Computed values

Q: What does r2SCAN+rVV10 give for a neutral copper-on-titanium antisite defect (Cu_Ti) in TiCuAl6 (space group Cmmm, orthorhombic) (supercell size: 32 atoms)?
A: The DOS near EF (about ±0.4 eV) is 0.366 states/eV per atom.